compound, case, functional, remark, result
"OH-terminated α-cristobalite SiO2(101), 4.9 single SiOH/nm²", "reaction O-Hf(C5H5)(NMe2)2* + O3 → O-Hf(C5H5)(NMe2)(NMeCH2-OOOH)* (oxidant's insertion; following O-H* + HfCp(NMe2)3 → O-Hf(C5H5)(NMe2)2* + HNMe2; the grafted Hf is bonded to one O of the surface), 1.63 nm² cell", RPBE//r2SCAN+rVV10, not checked against measurements; a barrierless path may exist; a higher saddle may lie on the way; a lower path may exist; one determinant describes ozone poorly, transition-state energy (relative to the separated reactants) -0.28 eV; reverse barrier 1.35 eV
bare Ru(0001), "reaction Ru(tmm)(CO)3 → Ru(tmm)(CO)2* + CO* (Ru(tmm)(CO)3 = tricarbonyl(trimethylenemethane)ruthenium) at a full inhibitor layer of thiophene (bound by thiophene → C4H4S*; 2.5 per nm²), 1.57 nm² cell", optB88-vdW//r2SCAN+rVV10, not checked against measurements; an unconfirmed saddle, "transition-state energy (relative to the separated reactants) -0.13 eV; activation barrier (from the adsorbed state) 0.78 eV; shift of the transition-state energy by the inhibitor (inhibited less uninhibited surface, each at its best site) 3.02 eV"